Simulation summary

| Formula | Symmetry | Case | Theory | Remark | Result |
|---|---|---|---|---|---|
| CaAuAl | Pnma | r2SCAN structure, axes b < a < c | HSE06 | - | Sharvin conductance per unit area through the (001) plane 0.360 ×10¹⁵ S/m²; Sharvin conductance per unit area through the (100) plane 0.305 ×10¹⁵ S/m²; Sharvin conductance per unit area through the (010) plane 0.403 ×10¹⁵ S/m²; Sharvin conductance per unit area through the (110) plane 0.387 ×10¹⁵ S/m²; Sharvin conductance per unit area through the (101) plane 0.345 ×10¹⁵ S/m²; Sharvin conductance per unit area through the (011) plane 0.413 ×10¹⁵ S/m² |
| SrPdIn | Pnma | r2SCAN structure, axes b < a < c | LAK | - | Sharvin conductance per unit area through the (111) plane 0.454 ×10¹⁵ S/m² |
| Rb | Im-3m | r2SCAN structure | LAK | - | Sharvin conductance per unit area through the (001) plane 0.285 ×10¹⁵ S/m²; Sharvin conductance per unit area through the (110) plane 0.283 ×10¹⁵ S/m²; Sharvin conductance per unit area through the (111) plane 0.284 ×10¹⁵ S/m² |
| Lu2Ni2Al | Immm | r2SCAN structure, axes a < b < c | PBEsol | - | Sharvin conductance per unit area through the (001) plane 0.527 ×10¹⁵ S/m²; Sharvin conductance per unit area through the (100) plane 0.686 ×10¹⁵ S/m²; Sharvin conductance per unit area through the (010) plane 0.381 ×10¹⁵ S/m²; Sharvin conductance per unit area through the (110) plane 0.609 ×10¹⁵ S/m²; Sharvin conductance per unit area through the (101) plane 0.694 ×10¹⁵ S/m²; Sharvin conductance per unit area through the (011) plane 0.435 ×10¹⁵ S/m² |
| C49 TiSi2 | Cmcm | r2SCAN structure, axes a < c < b | PBEsol | - | Sharvin conductance per unit area through the (111) plane 0.376 ×10¹⁵ S/m² |
| alpha-BaAl₂Ge₂ | - | r2SCAN-optimized geometry with lattice parameters b < a < c | PBEsol | - | Sharvin conductance per unit area through the (001) plane 0.0382 ×10¹⁵ S/m²; Sharvin conductance per unit area through the (100) plane 0.0527 ×10¹⁵ S/m²; Sharvin conductance per unit area through the (010) plane 0.0804 ×10¹⁵ S/m²; Sharvin conductance per unit area through the (110) plane 0.0792 ×10¹⁵ S/m²; Sharvin conductance per unit area through the (101) plane 0.0474 ×10¹⁵ S/m²; Sharvin conductance per unit area through the (011) plane 0.0769 ×10¹⁵ S/m² |
| orthorhombic ZrAu₄ | Pnma, orthorhombic | r2SCAN-optimized geometry with lattice parameters b < a < c | PBEsol | - | Sharvin conductance per unit area through the (001) plane 0.315 ×10¹⁵ S/m²; Sharvin conductance per unit area through the (100) plane 0.329 ×10¹⁵ S/m²; Sharvin conductance per unit area through the (010) plane 0.423 ×10¹⁵ S/m²; Sharvin conductance per unit area through the (110) plane 0.388 ×10¹⁵ S/m²; Sharvin conductance per unit area through the (101) plane 0.325 ×10¹⁵ S/m²; Sharvin conductance per unit area through the (011) plane 0.410 ×10¹⁵ S/m² |
| cubic Cu₃AsS₄ | P-43m, cubic | after r2SCAN structural relaxation | LAK | - | Sharvin conductance per unit area through the (001) plane 0.152 ×10¹⁵ S/m²; Sharvin conductance per unit area through the (110) plane 0.157 ×10¹⁵ S/m²; Sharvin conductance per unit area through the (111) plane 0.153 ×10¹⁵ S/m² |
| orthorhombic TaRh₂ | Pnma, orthorhombic | r2SCAN-optimized geometry with lattice parameters b < a < c | PBEsol | - | Sharvin conductance per unit area through the (111) plane 0.310 ×10¹⁵ S/m² |
| Ti2P | P-62m | r2SCAN structure | PBEsol | - | Sharvin conductance per unit area through the (0001) plane 0.347 ×10¹⁵ S/m²; Sharvin conductance per unit area through the (10-10) plane 0.359 ×10¹⁵ S/m²; Sharvin conductance per unit area through the (11-20) plane 0.358 ×10¹⁵ S/m²; Sharvin conductance per unit area through the (10-11) plane 0.358 ×10¹⁵ S/m² |
| tetragonal Mg₂Ga₅ | I4/mmm, tetragonal | after r2SCAN structural relaxation | HSE06 | - | Sharvin conductance per unit area through the (001) plane 0.287 ×10¹⁵ S/m²; Sharvin conductance per unit area through the (100) plane 0.422 ×10¹⁵ S/m²; Sharvin conductance per unit area through the (110) plane 0.413 ×10¹⁵ S/m²; Sharvin conductance per unit area through the (101) plane 0.350 ×10¹⁵ S/m²; Sharvin conductance per unit area through the (111) plane 0.372 ×10¹⁵ S/m² |
| orthorhombic Ba₂MgIr₄Ge₄ | Cmcm, orthorhombic | r2SCAN-optimized geometry with lattice parameters b < a < c | r²SCAN | - | Sharvin conductance per unit area through the (111) plane 0.191 ×10¹⁵ S/m² |
| CrB-type ScSi | - | - | PBEsol | not checked against measurements | Sharvin conductance per unit area through the (001) plane 0.841 ×10¹⁵ S/m²; Sharvin conductance per unit area through the (100) plane 0.261 ×10¹⁵ S/m²; Sharvin conductance per unit area through the (010) plane 0.335 ×10¹⁵ S/m²; Sharvin conductance per unit area through the (110) plane 0.281 ×10¹⁵ S/m²; Sharvin conductance per unit area through the (101) plane 0.644 ×10¹⁵ S/m²; Sharvin conductance per unit area through the (011) plane 0.793 ×10¹⁵ S/m² |
| orthorhombic CaRhIn | Pnma, orthorhombic | r2SCAN-optimized geometry with lattice parameters b < a < c | LAK | - | Sharvin conductance per unit area through the (111) plane 0.540 ×10¹⁵ S/m² |
| tetragonal MgAl₂ | I4₁/amd, tetragonal | after r2SCAN structural relaxation | HSE06 | - | Sharvin conductance per unit area through the (001) plane 0.921 ×10¹⁵ S/m²; Sharvin conductance per unit area through the (100) plane 1.00 ×10¹⁵ S/m²; Sharvin conductance per unit area through the (110) plane 1.04 ×10¹⁵ S/m²; Sharvin conductance per unit area through the (101) plane 1.00 ×10¹⁵ S/m²; Sharvin conductance per unit area through the (111) plane 1.04 ×10¹⁵ S/m² |
| NaTl-type LiCd | Fd-3m | r2SCAN structure | r²SCAN | - | Sharvin conductance per unit area through the (001) plane 0.748 ×10¹⁵ S/m²; Sharvin conductance per unit area through the (110) plane 0.725 ×10¹⁵ S/m²; Sharvin conductance per unit area through the (111) plane 0.751 ×10¹⁵ S/m² |